Calculated properties

When Ag substituting for Cu in BaLaCuBO5 (P4bm) (1 in 4) is calculated with r2SCAN+D3(BJ), the density of states N(E) averaged over approximately E$_{F}$ ± 0.4 eV is 0.083 states/eV per atom.